Simulation summary

r2SCAN+rVV10 run on single Y atom on freestanding graphene with an alternating N/O-substituted divacancy of 4 rim atoms (remark: not checked against measurements; leaving the opening costs more) finished: energy barrier for passing through the monolayer from the landing site = 1.90 eV
rev-vdW-DF2 on r2SCAN+rVV10 geometries run on single Cd atom on freestanding monolayer h-BN with a divacancy (remark: not checked against measurements; leaving the opening costs more) finished: energy barrier for passing through the monolayer from the landing site = 0.04 eV